Relaxed structures from a DFT study of S on Si's site in SiGe (F-43m); an ordered alloy

They can include metastable forms, forms that only their symmetry keeps from distorting, and reference structures, such as a clean host or a free molecule. Many lattices were held, and may come from another functional. Learned potentials proposed many of the starting structures, and made any amorphous part.

A supercell with the defect (32 Ge, 1 S and 31 Si atoms), relaxed in PBEsol:
64
Lattice="-0.0001 0 -11.0936 11.0935 0 0.0001 0 -11.0935 0" pbc="T T T"
Ge 5.553 -11.092 -11.09
Ge 2.777 -8.316 -11.09
Ge 11.092 -5.553 -11.09
Ge 8.316 -2.777 -11.09
Ge 11.029 -11.029 -11.027
Ge 2.84 -2.84 -11.027
Si 1.399 -9.701 -9.699
Si 6.939 -9.707 -9.705
Si 4.161 -6.93 -9.706
Si 9.707 -6.939 -9.705
Si 1.375 -4.168 -9.699
Si 6.929 -4.161 -9.706
Si 4.168 -1.376 -9.699
Si 9.7 -1.4 -9.699
Ge 2.777 -11.092 -8.314
Ge 0 -8.321 -8.32
Ge 5.547 -8.322 -8.32
Ge 2.774 -5.547 -8.32
Ge 8.322 -5.547 -8.32
Ge 5.547 -2.774 -8.32
Ge 11.092 -2.777 -8.314
Ge 8.321 0 -8.32
Si 4.161 -9.707 -6.928
Si 9.707 -9.707 -6.937
Si 1.387 -6.934 -6.933
Si 6.934 -6.934 -6.933
Si 4.161 -4.161 -6.937
Si 9.707 -4.162 -6.928
Si 1.387 -1.387 -6.933
Si 6.934 -1.387 -6.933
Ge 11.092 -11.092 -5.551
Ge 2.777 -2.777 -5.551
Ge 2.774 -8.321 -5.546
Ge 8.322 -8.322 -5.545
Ge 0 -5.547 -5.546
Ge 5.547 -5.547 -5.545
Ge 8.321 -2.774 -5.546
Ge 5.547 -0.001 -5.546
Si 1.376 -9.701 -4.166
Si 6.93 -9.707 -4.16
Si 4.162 -6.939 -4.16
Si 9.707 -6.93 -4.16
Si 1.4 -4.168 -4.167
Si 6.939 -4.162 -4.16
Si 4.168 -1.4 -4.166
Si 9.701 -1.376 -4.166
Ge 8.316 -11.092 -2.775
Ge 2.84 -11.029 -2.838
Ge 5.547 -8.321 -2.773
Ge 11.092 -8.316 -2.775
Ge 2.777 -5.553 -2.775
Ge 8.321 -5.547 -2.773
Ge 5.553 -2.777 -2.775
Ge 11.029 -2.84 -2.838
Si 4.168 -9.7 -1.374
Si 9.701 -9.701 -1.397
Si 1.387 -6.934 -1.386
Si 6.934 -6.934 -1.386
Si 4.168 -4.168 -1.398
Si 9.7 -4.168 -1.374
S 1.388 -1.388 -1.386
Si 6.934 -1.388 -1.386
Ge 8.321 -8.321 0.001
Ge 5.547 -5.547 0.001

A supercell with the defect (32 Ge, 1 S and 31 Si atoms), relaxed in RPBE:
64
Lattice="-0.0001 0 -11.0936 11.0935 0 0.0001 0 -11.0935 0" pbc="T T T"
Ge 2.776 -8.316 -11.091
Ge 11.092 -5.553 -11.091
Ge 8.316 -2.776 -11.091
Ge 5.553 0.001 -11.091
Ge 11.026 -11.026 -11.024
Ge 2.843 -2.843 -11.024
Si 1.399 -9.7 -9.698
Si 6.939 -9.707 -9.706
Si 4.161 -6.93 -9.706
Si 9.707 -6.939 -9.706
Si 1.376 -4.169 -9.699
Si 6.93 -4.161 -9.706
Si 4.168 -1.376 -9.699
Si 9.7 -1.399 -9.698
Ge 0.001 -8.321 -8.319
Ge 5.547 -8.322 -8.32
Ge 2.774 -5.548 -8.319
Ge 8.322 -5.547 -8.32
Ge 5.548 -2.774 -8.319
Ge 11.092 -2.776 -8.314
Ge 2.776 0.001 -8.314
Ge 8.321 -0.001 -8.319
Si 4.161 -9.707 -6.928
Si 9.707 -9.707 -6.937
Si 1.387 -6.934 -6.933
Si 6.934 -6.934 -6.933
Si 4.161 -4.161 -6.937
Si 9.707 -4.161 -6.928
Si 1.387 -1.387 -6.933
Si 6.934 -1.387 -6.933
Ge 2.776 -2.776 -5.551
Ge -0.001 0.001 -5.551
Ge 2.774 -8.321 -5.546
Ge 8.322 -8.322 -5.545
Ge 0.001 -5.548 -5.547
Ge 5.547 -5.547 -5.545
Ge 8.321 -2.774 -5.546
Ge 5.548 -0.001 -5.546
Si 1.377 -9.701 -4.166
Si 6.93 -9.707 -4.16
Si 4.161 -6.939 -4.16
Si 9.707 -6.93 -4.16
Si 1.399 -4.169 -4.167
Si 6.939 -4.161 -4.16
Si 4.169 -1.399 -4.167
Si 9.701 -1.377 -4.166
Ge 2.843 -11.026 -2.841
Ge -0.001 -8.316 -2.775
Ge 5.548 -8.321 -2.773
Ge 2.776 -5.553 -2.775
Ge 8.32 -5.548 -2.773
Ge 5.553 -2.776 -2.775
Ge 11.026 -2.843 -2.841
Ge 8.316 0.001 -2.774
Si 4.169 -9.7 -1.375
Si 9.701 -9.701 -1.396
Si 1.387 -6.934 -1.386
Si 6.934 -6.934 -1.386
Si 4.168 -4.168 -1.397
Si 9.7 -4.169 -1.375
S 1.388 -1.388 -1.386
Si 6.934 -1.387 -1.386
Ge 8.321 -8.321 0
Ge 5.548 -5.548 0
